First-principles data

Calculations on an O atom (bonded to 3 In; to 4 In without the defect; 3.54 Å from the defect) at interstitial H (charge +1; as a hydroxyl; nearest metals In at 2.8 Å, Zn at 2.9 Å, In at 3.0 Å, Zn at 3.0 Å and In at 3.1 Å) in amorphous InGaZnO4 of low density (5.24 g/cm³) with r2SCAN meta-GGA (remark: not checked against measurements; a learned potential made the glass; includes a lasting rearrangement of the glass; without the cell's charged background, about 0.2 eV higher per unit of positive charge; with the core hole its sign may differ) yield a ΔE_B(O 1s, initial state) with respect to the pristine-film O average of -0.35 eV and an initial-state O 1s core-level binding energy shift relative to the same atom in the defect-free structure of -0.28 eV.